DFT results

Y4Ir3Pd (P4/mmm) was studied in rMS-RPBEl, where its volume per atom equals 20.3 Å3/atom.

HfMo3C2N2 (P-3m1, trigonal) (in the NbMo3C2N2 lattice) was studied in optB88-vdW, where its density of electronic states g(E) within roughly 0.2 eV on either side of the Fermi level equals 0.237 states/eV per atom.

Within DFT-r2SCAN, CdHgZnTe3 (P3m1) is found to have a softest optical mode frequency at q = 0 (negative if unstable) of 21.56 cm^-1, an average lattice thermal conductivity at 300 K of 1.755 W m-1 K-1, a κL (⊥ c, 300 K) of 1.902 W m-1 K-1, a phonon thermal conductivity along the c-axis at 300 K of 1.460 W m-1 K-1 and an isotopically pure lattice thermal conductivity κ_pure at 300 K, averaged over x, y and z of 1.769 W m-1 K-1.

Within DFT-PBEsol, Cd3HgS2Te2 (P3m1, trigonal) is found to have a formation energy from the elements of -0.39 eV per atom.

Within RS-DDH, AgNCO (Cmcm) (+0.8% biaxial strain in the (010) plane) is found to have a theoretical direct gap Eg,dir of 4.268 eV.

Ag2HgBr2I2 (P1) (+1.5% biaxial strain in the (010) plane) was studied in AM05, where its volume per atom equals 35.3 Å3/atom.

Within PET-OMAD-S (machine-learned potential), ordered AlAs0.2Sb0.8 (I-4m2, tetragonal) is found to have a modulus of rigidity (Hill average) of 29.60 GPa, an E_VRH of 75.12 GPa, an elastic modulus C11 of 99.51 GPa, an elastic modulus C12 of 22.67 GPa, an elastic modulus C13 of 41.08 GPa and an elastic modulus C33 of 78.89 GPa.

Au3Ga2B (Pmm2, orthorhombic) was studied in PET-OMat-S (machine-learned potential) (remark: without LO-TO splitting), where its top zone-centre optical mode equals 384 cm^-1.

Within vdW-DF3-opt1, germanium tetrafluoride (I-43m, cubic) is found to have a softest optical mode frequency at q = 0 (negative if unstable) of 134.9 cm^-1.

ordered NbS1.75Se0.25 (Cm, monoclinic) was studied in rVV10, where its compression modulus equals 51 GPa.

Within DFT-r2SCAN, CaSn2Sb (P4/mmm, tetragonal) (biaxially strained by -1.5% in the (001) plane) (remark: without LO-TO splitting) is found to have a top zone-centre optical mode of 186 cm^-1.

ScRh2PtB (P4/mmm, tetragonal) was studied in DFT-HSE06, where its compression modulus equals 218 GPa.

Within MACE-MPA-0+D3(BJ) (machine-learned potential), BiAsSe3 (R3m, rhombohedral) (remark: without LO-TO splitting) is found to have a top zone-centre optical mode of 226 cm^-1.

Mg2PbSnS4 (P2/m, monoclinic) was studied in DFT-r2SCAN, where its formation energy from the elements equals -1.05 eV per atom.

Within DFT-PBEsol, Ga2AlPSb2 (Imm2) is found to have a theoretical direct gap Eg,dir of 0.748 eV.

Within DFT-HSE06, Pt5Au (P4/mmm, tetragonal) ((001) biaxial strain, ε∥ = +2.4%, ε⊥ = 0) is found to have a theoretical bandgap energy of 0.00 eV.

CuSc2O (R3m) (+3% biaxial strain in the (0001) plane) was studied in DFT-HSE06, where its density of electronic states g(E) within roughly 0.2 eV on either side of the Fermi level equals 0.536 states/eV per atom, its mean Fermi speed equals 2.854 10⁵ m/s, its total energy per atom referenced to zero strain equals 17.04 meV/atom and its mean in-plane stress σ∥ (positive = tensile) equals 5.745 GPa.

Ti4GeC2S (P-6m2) was studied in rMS-RPBEl, where its formation energy from the elements equals -1.06 eV per atom.

NiO (Cmcm) was studied in DFT-r2SCAN, where its highest Γ-point phonon frequency of the simulation cell equals 528.2 cm^-1 and its maximum spin magnetic moment on a single atom equals 1.610 μ_B. In experiments on NiO (Fm-3m), the ordered moment is 1.77 μB (for Ni).

Within DFT-r2SCAN, MgPt2Si2 (C2/m, monoclinic) is found to have a room-temperature resistivity of 23.4 micro-ohm cm.

Within WC, Ta2WZn (P4/mmm, tetragonal) is found to have a density of electronic states g(E) within roughly 0.4 eV on either side of the Fermi level of 0.496 states/eV per atom.

Cd3Hg2S2Te3 (Imm2, orthorhombic) was studied in DFT-r2SCAN (remark: doubtful: the gap is so narrow that the bands may be inverted), where its hole eff. mass (directional harmonic avg.) equals 0.378 m0.

Within AM05, Pt4AlGa3Ge4 (P-43m, cubic) is found to have a formation energy from the elements of -0.54 eV per atom.

Within DFT-r2SCAN, gadolinia (C2/m, monoclinic) (in the In2O3 lattice) is found to have a softest optical mode frequency at q = 0 (negative if unstable) of 52.30 cm^-1.